## O vacancy with 2 Al substituting for 2 neighboring Hf near the a-HfO2/a-In2O3 interface, 0.0 angstroms inside the HfO2 (amorphous) from interface 1
r2SCAN results
remark: one site in one model; shallow levels aren't counted; the defect moves or rebonds away from this site; a nearby site is lower; a lower state of another sort isn't counted
energetically favored charge state with the Fermi level at the top of the valence band of amorphous In2O3: 2 e
stable charge q with the Fermi energy at the amorphous In2O3 conduction-band edge: 0.00 e